DFT-PBEsol run on rhombohedral BrF₆Rb in R-3 finished: lowest optical phonon at the zone centre (negative if imaginary) = 45.92 cm⁻¹
GW (G0W0 from PBE) run on cubic H₆MgTl₂Zn in Fm-3m finished: calculated band gap = 1.7 eV
revPBE run on SnSiO4 in P21/c finished: electron effective mass = 0.30 m_e
rVV10 run on orthorhombic AgNO₂ in Imm2 finished: calculated band gap = 1.2 eV